r2SCAN meta-GGA gives Mn segregated at the Σ3 (111)[1-10] symmetric tilt grain boundary in fcc Cu (solute coverage of one atom per 0.66 nm²) (remark: this method missed its lab check) an E_seg,min (from a bulk Cu substitutional site, negative if bound) of 0.02 eV.

r2SCAN meta-GGA predicts that Mn at the Cu(111)/TiN(111) coincidence interface with N-terminated TiN (solute substitution for Cu at a distance of 0.8 Å from the interface plane, one solute per 0.66 nm², 4:3 surface-cell coincidence, 30° rotation, strain on TiN -2.4% and -2.4%) (remark: not checked against measurements; an idealized interface, with no sites tried inside the TiN) has a segregation energy relative to a substitutional site in bulk Cu (negative = favorable segregation) of -0.72 eV.

r2SCAN meta-GGA gives fluorine at the coincidence-lattice interface of copper (111) with the tantalum-terminated (0001) face of WC-type TaN (solute substitution for Cu at a distance of 0.3 Å from the interface plane, one solute per 0.66 nm², 4:3 surface-cell coincidence, 30° rotation, strain on TaN -0.6% and -0.6%) (remark: not checked against measurements; an idealized interface, with no sites tried inside the TaN; the two sides sheared, so it depends on the coverage) a segregation energy relative to a substitutional site in bulk Cu (negative = favorable segregation) of -0.57 eV.